Computed values

Zr₃Sc (space group Pmm2) by MACE-MPA-0 (machine-learned potential) → lowest optical phonon at the zone centre (negative if imaginary) 75.56 cm⁻¹
Ag₂BaSe₂ (space group I4/mmm) by DFT-PBEsol → lowest optical phonon at the zone centre (negative if imaginary) 53.89 cm⁻¹
HfLaNaO₄ (space group P4/nmm) by DFT (r2SCAN) → density 6.459 g/cm³, mean distance to the nearest neighbour 2.107 Å, lattice constant a 3.900 Å, lattice constant c 13.67 Å, mean distance from the Hf site to its 5 nearest neighbours 2.011 Å
InNaLi₂Cl₆ (space group R3), -2.4% biaxial (10-10) strain at constant perpendicular cell length by r2SCAN+D3(BJ) → energy relative to the unstrained cell 5.742 meV/atom, mean in-plane stress, positive in tension -1.894 GPa
ordered MnFeHf₀.₅Zr₀.₅Si₂ (space group C222), applied [010]–[001] shear of +5.4% by DFT (r2SCAN) → magnetic moment 0.97 μB/atom
Zn₂RuY₂ (space group I4/mmm) by DFT-PBEsol → calculated band gap 0.00 eV
AgSr₂P (space group R-3m) by PET-OMat-S (machine-learned potential) → elastic constant C44 17.05 GPa, Poisson's ratio (Hill average) 0.252, longitudinal speed of sound in a polycrystal 3.499 km/s, transverse speed of sound in a polycrystal 2.015 km/s, elastic Debye temperature 206.6 K
cubic aluminum nitride (space group F-43m), under biaxial strain of -1.5% in the (001) plane by PET-OMat-S (machine-learned potential) → energy relative to the unstrained cell 4.450 meV/atom, mean in-plane stress, positive in tension -4.597 GPa
ZnW₂Si₃ (space group P4mm) by PET-OMat-S (machine-learned potential) → lowest optical phonon at the zone centre (negative if imaginary) 113.5 cm⁻¹
CdSe (cadmium selenide) (space group C2/m) by DFT (r2SCAN) (remark: doubtful: so small a gap may close between the k-points) → calculated band gap 0.02 eV [experiment: CdSe (phase not stated): band gap 1.73 eV (bulk (large) crystals)]
Zr₃SSe₃Te₂ (space group P3m1) by DFT (LDA) (remark: doubtful: it includes the strain energy of another functional's geometry) → formation energy -1.23 eV/atom
Lu3Se2SF3 (space group R32) by optPBE-vdW → calculated smallest direct gap 1.864 eV
InMoO₄ (space group Cmmm) by MGGAC → hole mass (harmonic mean over directions) 1.526 m_e, largest spin moment on one atom 0.914 μB
Zr4S5Te3 (space group P3m1) by r2SCAN+D3(BJ) → bulk modulus 32 GPa
TiAu4Al3 (space group P4/mmm) by hybrid DFT (HSE06) → lowest optical phonon at the zone centre (negative if imaginary) 25.92 cm⁻¹
Nb₃S₂ (space group I4/mmm) by DFT (LDA) → density of states within about 0.4 eV of the Fermi level 0.567 states/eV per atom
Al2PSb (space group R3m) by DFT (r2SCAN) → volume 24.8 Å³/atom
AgMgSr₂ (space group R3m) by hybrid DFT (HSE06) → density of states within about 0.2 eV of the Fermi level 0.617 states/eV per atom, mean Fermi velocity 5.893 10⁵ m/s
S (sulfur) (space group P3₂21), -0.75% [0001] uniaxial strain by HSE06+D3 (remark: without LO-TO splitting) → highest zone-center phonon 526 cm-1 [experiment: unstrained S (orthorhombic (rhombic), Fddd): highest zone-centre phonon 477 cm⁻¹ (100 K, Raman-active Ag internal mode, Raman scattering)]
Ca2RuIrGaSi (space group Pmm2) by hybrid DFT (HSE06) (remark: without LO-TO splitting) → highest zone-center phonon 369 cm-1
ZrCd₂O₄ (space group Imma) by DFT-PBEsol → static dielectric constant 18.9
Au₂RbPTe₄ (space group I222) by DFT-PBEsol → formation energy -0.14 eV/atom
ordered Ga₀.₇₅Al₀.₂₅As₀.₇₅P₀.₂₅ (space group R3m) by hybrid DFT (HSE06) → calculated band gap 1.62 eV
PtMo (space group Amm2) by hybrid DFT (HSE06) → lowest optical phonon at the zone centre (negative if imaginary) 118.6 cm⁻¹
SnGaZn₂Pd₄ (space group P4/mmm) by DFT-PBEsol (remark: without LO-TO splitting) → highest zone-center phonon 205 cm-1
BaPdTe (space group F-43m) by MS1 → electron effective mass 0.10 m_e
PtSnTi₂S₈ (space group P3m1) by DFT (r2SCAN) (remark: doubtful: it includes the strain energy of another functional's geometry) → formation energy -0.97 eV/atom
Co₂GaSc (space group I4/mmm) by PBEsol+DMFT → largest lasting moment of a d shell in the paramagnet 0.076 μB, largest instantaneous moment of a d shell 1.399 μB, mass enhancement of the quasiparticles 1.341
AuAgLa₂ (space group R3m) by DFT-PBEsol → formation energy -0.31 eV/atom
Ir₂CaAs₂ (space group I4/mmm) by PET-MAD-S 1.6 (machine-learned potential) → lowest optical phonon at the zone centre (negative if imaginary) 98.17 cm⁻¹
AlCoRuHf (space group F-43m), at the lattice parameters of HfRuIrAl by HLE17 → mean Fermi velocity 3.283 10⁵ m/s, largest spin moment on one atom 0.842 μB
Al₂CuZr (space group Cmcm) by hybrid DFT (HSE06) → calculated band gap 0.00 eV